DFT results

formula	symmetry	case	theory	remark	result	measured
(010)-oriented ordered PbS0.2Se0.4Te0.4 surface	C2/m, no. 12	4.4 Å film	r2SCAN	-	mean nearest-neighbour distance 2.858 Å; slab thickness between the outermost nuclei 2.405 Å; minimum nearest-neighbour distance 2.729 Å	-
(110)-oriented Rb3CoH6 surface	Fm-3m, no. 225	6.0 Å film	r2SCAN+rVV10	-	ionization potential (IP) 2.33 eV	-
Ru2B3	P63/mmc	Ni substituting for Ru, 1 in 16	r2SCAN	-	N(E) within ~0.4 eV of EF 0.219 states/eV per atom	-
MnNi5P	P4/mmm	-	r2SCAN	-	N(E) within ~0.4 eV of EF 0.627 states/eV per atom; electron spin polarization in an energy window around EF 5.93 %; maximum spin magnetic moment on a single atom 3.778 μB	-
WNi2Ru2	C2/m, no. 12	-	r2SCAN	-	average nearest-neighbor distance around Ni (CN = 12) 2.622 Å; average nearest-neighbor distance around Ru (CN = 12) 2.635 Å	-
ScHf2Si2	P4/mbm, no. 127	aluminum incorporated on the silicon sublattice, 1 in 12	SCAN+rVV10	-	N(E) within ~0.4 eV of EF 0.780 states/eV per atom	-
Sr2Ag3Zn4Sn	C222, no. 21	cadmium incorporated on the zinc sublattice (site 1 of 3), 1 in 12	PBEsol	-	substitution energy -0.01 eV	-
ordered Mg0.4Cd0.6S0.8Se0.2	Imm2, no. 44	-	PET-OMat-S (machine-learned potential)	-	atomic volume 25.6 Å³ per atom	-
Sc5Si3	P63/mcm, no. 193	zirconium incorporated on the scandium sublattice (8-fold site), 1 in 30	vdW-DF-cx	doubtful: it includes the strain energy of another functional's geometry	substitution energy 0.13 eV	-
(010)-oriented Fr2Zn2Te3 surface	C2/m, no. 12	4.5 Å film	HSE06	doubtful: the cells may differ in a second way, such as a distortion that only some of them made, so their differences needn't come from the stated change	ionization potential (IP) 4.79 eV	-
Co5NiGa6	-	(010)-oriented film, about 12 Å thick ({110} on the underlying cubic axes), with Fe for the outermost Co	HSE06	doubtful	electron work function 4.46 eV	-
21R-SiC	R3m	Se substituting for C (site 1 of 7), 14.3% Se	r2SCAN	doubtful	cell spin magnetic moment 0.247 μB; maximum spin magnetic moment on a single atom 0.129 μB	-
NbRh	P21/m	-	r2SCAN	-	ΔHf -0.46 eV/atom	-
Rb2CdPb	Cmcm, no. 63	-	M05	-	calculated widest band gap in the vicinity of the Fermi level 1.001 eV; calculated HOMO-LUMO gap 1.001 eV	-
W2MnB2	P4/mbm, no. 127	neutral hydrogen interstitial, 30-atom cell, from the pure elements	r2SCAN	not the ground state; doubtful	defect formation enthalpy ΔHf 0.77 eV	-
(100)-oriented ordered Sn0.5Ge0.5O2 surface	Pmmm, no. 47	7.6 Å film	SCAN	-	EA 5.96 eV	-
(101)-oriented Mo2Ni surface	I4/mcm, no. 140	7.4 Å film	LDA	-	N(E) within ~0.2 eV of EF 1.145 states/eV per atom	-
zinc-blende ZnO	-	hydrogen incorporated on the oxygen sublattice, 12.5% H	WC	-	calculated widest band gap in the vicinity of the Fermi level 1.748 eV; calculated HOMO-LUMO gap 0.000 eV	undoped ZnO (zinc blende, F-43m): band gap 3.27 eV
CdSnWO6	P42nm, no. 102	neutral vacant oxygen site (4-fold site), 36-atom cell, from the pure elements	HSE06	doubtful: it includes the strain energy of another functional's geometry	defect formation enthalpy ΔHf 3.77 eV	-
Pb5SnSe6	Amm2, no. 38	2D sheet, 2 layers	HSE06	doubtful	ionization potential (IP) 4.41 eV	-
CdPbAsSb	I212121, no. 24	-	PBEsol	-	atomic volume 32.5 Å³ per atom	-
(100)-oriented β-TaNO surface	P21/c, no. 14	4.9 Å film	WC	doubtful: it includes the strain energy of another functional's geometry	surface energy γ 1.33 J m⁻²	-
(110)-oriented YbBr2 surface	Pbcn, no. 60	10.1 Å film	TM	4f levels left out	EA 2.79 eV	-
(100)-oriented TiCo surface	Pnma, no. 62	5.2 Å film	HSE06	-	electron work function 3.45 eV	-